Within r2SCAN0, indium aluminum gallium oxide (InAlGa₂O₆) (Cm, no. 8) (+1.2% [100] uniaxial strain) is found to have a calculated direct gap Eg,dir of 5.079 eV.
GeO₈SiZr₂ (I-4, no. 82) (-2.4% [001] uniaxial strain) was studied in DFT-LDA, where its calculated direct gap Eg,dir equals 4.089 eV.
β-Ge₃N₄ (P6₃/m, no. 176) (initial space group P63/m) was studied in HSE06@PBE, where its calculated direct gap Eg,dir equals 3.601 eV.
rutile O₂Ti (-0.5% equibiaxial strain in (001)) was studied in HSE06 hybrid DFT, where its calculated direct gap Eg,dir equals 3.318 eV. As measured, unstrained O2Ti (rutile, P42/mnm) has a smallest direct gap of 3.2 eV.
Mg2CdZnO4 (P4/mmm) (+1% uniaxial strain along [110]) was studied in HSE06@PBE, where its calculated direct gap Eg,dir equals 3.502 eV.
Within DFT (PBE), ordered W₀.₂₅Mo₀.₇₅Te₂ (Imm2, no. 44) (+1% equibiaxial strain in (010)) is found to have a calculated direct gap Eg,dir of 0.902 eV.
Within revPBE+D3(BJ), CaZnO2 (P3m1) is found to have a calculated direct gap Eg,dir of 2.461 eV.
A 2D sheet of ordered AlTe₀.₅Se₀.₅ (isotropic in-plane strain of -1%) was studied in PBE0@PBE, where its calculated direct gap Eg,dir equals 3.218 eV.
InAlSb2 (P-4m2) was studied in DFT-LDA, where its calculated direct gap Eg,dir equals 0.616 eV.
indium aluminum oxide (InAlO₃) (C2/m, no. 12) was studied in WC, where its calculated direct gap Eg,dir equals 2.141 eV.
Ti2N2O (Cmc21) (+3.6% shear strain between [100] and [001]) was studied in GW (G0W0@PBE), where its calculated direct gap Eg,dir equals 3.479 eV.
A 2D sheet of BrGe₂N was studied in HSE06 hybrid DFT, where its calculated direct gap Eg,dir equals 1.614 eV.